Nb2AuC [P-3m1, no. 164]; DFT-r2SCAN; shear modulus: 64 GPa; Young's modulus: 172 GPa
CsTaTeO6 [Imma], (011) surface; DFT-r2SCAN; surface energy: 0.92 J/m²
Ca2Ru3O8 [R3m]; DFT-r2SCAN; largest atomic moment: 1.18 μB; magnetisation: 0.00 T; lead of parallel spins over the best other order: -27 meV per magnetic atom
Ce3Pd2O8(112) slab [I4/mmm, no. 139]; the study of adsorption in HSE06+D4 (starting from r²SCAN's structures); adsorption energy of H2O by HSE06+D4: -1.53 eV; adsorption energy of NH3 by HSE06+D4: -2.01 eV; adsorption energy of H2O less that of NH3 by HSE06+D4: 0.48 eV